Simulation summary

one Ta adatom on the Cu(111) surface biaxially compressed by 3% by r2SCAN+rVV10 (remark: this method missed its lab check on metal adatoms) → adsorption energy from the free atom (negative if bound) -4.020 eV